First-principles data

[WO(C2HO4)(C2O4)2(H2O)]⁻(aq), pentagonal bipyramidal, singlet, ligand bound by 5 carboxyl O, protonated at carboxyl O; ligand, in any protonation state: oxalate
functional: B3LYP-D4/C-PCM with 12 explicit outer waters
average bond distance between W and the carboxyl O of the ligand: 2.077 Å
d_avg(W=O): 1.702 Å
mean tungsten–oxygen distance for inner-sphere water ligands: 2.059 Å
number of hydrogen bonds donated to outer-sphere water molecules: 3
number of solute–outer water hydrogen bonds with the solute as acceptor: 7

α-quartz silicon(IV) oxide, Ge_Si-Cu_i, charge 0, spin 1/2, about C1 symmetry, nucleus: Si with 4 O at 1.61 to 1.62 Å, 2.78 Å from the atom with the most spin
functional: r2SCAN on HSE06 geometries
remark: this charge is never the stable one
net spin within the atom's Voronoi cell: 0.005 electrons

YAG (Y3Al5O12) [Ia-3d], Ag on Y's site
functional: DD-RSH-CAM
remark: the carriers may be the host's own; a charge may not be stable; a further charge may be stable
highest stable charge state: 2 e

bare GaN(10-10), surface Ga atom (bonded to 3 N, and to N of the adsorbate; level with the adsorbate-free surface's top heavy atom) beside intact adsorbed SiMe3(NMe2), coverage 1.01 per nm²
functional: r2SCAN ΔSCF on r2SCAN+rVV10 geometries
remark: its lab check passed, but had no case like this; at best metastable, as a reacted form is lower
Ga 2p3/2 core-level shift with respect to the substrate line: 0.27 eV
ΔBE_initial(Ga 2p3/2) vs. substrate peak: 0.18 eV
screening component of the substrate-referenced gallium 2p3/2 binding-energy shift: 0.09 eV

carbon [Fd-3m], Al_C-N_C, charge +1, spin 1/2, about Cs symmetry, nucleus: C with 4 C at 1.53 to 1.54 Å, 2.37 Å from the atom with the most spin, mean of 2 alike
functional: r2SCAN on HSE06 geometries
remark: probably depends on the cell's size; in a test radical the isotropic part was over 25% off the all-electron value
isotropic HFCC for ¹³C: 7.46 MHz
anisotropic ¹³C HFC A_aniso (A∥ = A_iso + 2A_aniso): 3.60 MHz

monoclinic ZrO2 [P21/c], C on O's site next to C on O's site, charge +1, spin 1/2, on the O site with 3 Zr at a mean 2.09 Å and the O site with 3 Zr at a mean 2.09 Å, about C1 symmetry, nucleus: Zr with 5 O at 2.09 to 2.20 Å and 2 C at 2.24 to 2.33 Å, 2.33 Å from the atom with the most spin
functional: r2SCAN on HSE06 geometries
remark: hardly checked against measurements for such a metal; the orbital term is left out, and may be large; the isotropic part lacks core polarization; in a test radical the isotropic part was over 25% off the all-electron value
⁹¹Zr anisotropic hyperfine coupling constant b (A∥ = a + 2b): -15.3 MHz

3-layer stack of BN in Ab Ba Ab stacking, sites labeled bottom to top, uppercase for anions and lowercase for cations
functional: optB86b-vdW
remark: not checked against measurements; this method probably binds layers somewhat too strongly
areal binding energy per interlayer interface: 24.81 meV/Å²

loss of one H atom from adsorbed SiHF to the surface, forming SiF* and H*, on Si-terminated Mo5Si3(110)
functional: optB88-vdW//rev-vdW-DF2
remark: the same calculation in rev-vdW-DF2 missed its lab check; the barrier may be too low, as DFT didn't follow the whole path
forward activation barrier from the adsorbed reactant: 0.65 eV